Computed values

Si: the Si(001) surface with 1 Hf, 1 N and 1 H added, and 1 Si removed, structure 751e29 by PBEsol -> energy from the start 1.03 eV
SiC: 4H-SiC with 2 N and 1 O added, and 1 C and 1 Si removed, in charge state −1, structure fff7bb by PBEsol -> energy from the start -4.20 eV
MgO: MgO with 4 H added and 1 Mg removed, in charge state +2, structure 9e74d9 by PBEsol -> energy from the start -1.36 eV
HfO2: monoclinic HfO2 with 4 O added, structure 2a97e6 by PBEsol -> energy from the start -0.28 eV
Cu: the Cu(111) surface with 3 O and 3 H added, structure 906ac7 by r2SCAN -> energy from the start -0.33 eV
SiO2: α-quartz with 1 Al and 1 H added, and 2 O and 1 Si removed, in charge state +2, structure 74e4de by PBEsol -> energy from the start -2.08 eV
GaN: GaN with 2 Ga and 1 Mg added, in charge state +2, structure 30cc0e by r2SCAN -> energy from the start -0.81 eV
Al2O3: the α-Al2O3(0001) surface with 1 Cl, 1 F and 2 H added, and 1 O removed, structure 3cf809 by PBEsol -> energy from the start 0.07 eV
Ru: the Ru(0001) surface with 3 C and 1 O added, structure 0656a5 by r2SCAN -> energy from the start -0.56 eV